formula  space group  functional  result
InPt4Rh4  I4/mmm  DFT-r2SCAN  Drude plasma frequency 5.08 eV; root-mean-square Fermi velocity 3.42 ×10⁵ m/s; ρλ 7.31 ×10⁻¹⁶ Ω m²; minimum plasma frequency 4.99 eV; ω_p,max 5.25 eV; resistivity × MFP along the best axis 7.14 ×10⁻¹⁶ Ω m²
AlRhNiMn  F-43m  DFT-r2SCAN  Drude plasma frequency 5.60 eV; root-mean-square Fermi velocity 7.85 ×10⁵ m/s; ρλ 13.3 ×10⁻¹⁶ Ω m²; current spin polarization 93 %